At the DFT (r2SCAN) level, Mg2Zn3S2Te3 [No. 160] shows a lattice constant a of 4.203 Å, a length of lattice vector c of 51.90 Å, a density ρ of 4.339 g/cm³ and an average distance from each atom to its closest neighbor of 2.492 Å.